{"compound": "Si dangling bond with three Si back-bonds in the near-interface region of Si(001) covered by SiO₂", "system": "in the silicon, 0.8 Å away from interface 2", "method": "TASK", "remark": "one site in one model; one charge is only metastable; the same calculation in HSE06 failed its lab check", "(+1/0) charge transition level above the Si VBM [eV]": -0.43}